DFT results

formula	symmetry	system	method	remark	principal ¹⁷O hyperfine value (smallest in size) [MHz]	principal ¹⁷O hyperfine value (middle in size) [MHz]	principal ¹⁷O hyperfine value (largest in size) [MHz]	core-polarization part of the isotropic ¹⁷O hyperfine coupling [MHz]
magnesium monoxide	Fm-3m	hafnium-for-magnesium substitution (Hf(Mg)), charge 0, spin 1, about C2h symmetry, nucleus: O with 6 Mg at 2.10 to 2.11 Å, 3.64 Å from the atom with the most spin, mean of 4 alike	HSE06	-	-6.64	-6.66	-7.84	0.02
monoclinic zirconium(IV) oxide	-	germanium-silicon pair (Ge(Zr)–Si(Zr)), charge -1, spin 1/2, about C1 symmetry, nucleus: O with 1 Ge at 1.85 Å and 2 Zr at 2.07 to 2.17 Å, 1.85 Å from the atom with the most spin	HSE06	this charge is never the stable one	-38.2	-38.4	-81.8	11.3
bixbyite diindium trioxide	-	cobalt-for-indium substitution (Co(In)), charge -1, spin 3/2, on the In site with 6 O at a mean 2.19 Å, about C2 symmetry, nucleus: O with 3 In at 2.11 to 2.19 Å and 1 Co at 2.21 Å, 2.21 Å from the atom with the most spin, mean of 2 alike	HSE06	-	-8.22	-8.88	-14.9	1.26
monoclinic HfO2	P21/c	interstitial Ag, charge +2, spin 1/2, about Ci symmetry, nucleus: O with 1 Ag at 2.07 Å and 3 Hf at 2.17 to 2.20 Å, 2.07 Å from the atom with the most spin, mean of 2 alike	HSE06	-	-13.6	-13.8	-90.2	21.5
indium gallium zinc oxide	P2/m	osmium-for-gallium substitution (Os(Ga)), Ga and Zn ordered in rows, charge 0, spin 3/2, about Cs symmetry, nucleus: O with 2 Ga at 1.87 to 2.14 Å and 2 Zn at 1.98 Å, 3.63 Å from the atom with the most spin	HSE06	-	-5.76	-5.80	-8.24	0.43
sapphire (aluminum(III) oxide)	-	sulfur-for-oxygen substitution (S(O)), charge +1, spin 1/2, about C2 symmetry, nucleus: O with 4 Al at 1.87 to 2.00 Å, 2.67 Å from the atom with the most spin, mean of 2 alike	HSE06	this charge is never the stable one	-0.95	-1.02	-21.8	5.52
β-Ga2O3	C2/m	Be on Ga's site next to In on Ga's site, charge 0, spin 1/2, on the Ga site with 4 O at a mean 1.84 Å and the Ga site with 6 O at a mean 2.00 Å, about C1 symmetry, nucleus: O with 3 Ga at 1.85 to 1.94 Å, 2.77 Å from the atom with the most spin	HSE06	-	0.33	0.44	-11.4	2.93
zincite (zinc monoxide)	-	sulfur-vacancy pair (S(O)–V(Zn)), charge +1, spin 1/2, about C1 symmetry, nucleus: O with 3 Zn at 1.94 to 1.96 Å, 2.44 Å from the atom with the most spin	HSE06	-	-60.9	-60.9	-197	38.9